DFT results

LAK on r²SCAN geometries gives an O atom (bonded to 1 In, 2 Ga and 1 Zn; 2.53 Å from the defect) at an O vacancy (charge 0; the missing O was bonded to 1 In, 1 Ga and 2 Zn; nearest metals Ga at 1.5 Å, In at 1.9 Å, Zn at 2.4 Å, Zn at 2.5 Å and Zn at 3.6 Å) in InGaZnO4 (amorphous, low density, 5.24 g/cm³) (remark: such values missed their lab check; a learned potential made the glass) a ¹⁷O C_Q of -3.30 MHz.